Computed values

Formula, Space group, Method, Lattice parameter a [Å], Unit-cell parameter c [Å]
PtFr2H2, I4/mmm, r²SCAN, 4.520, 13.61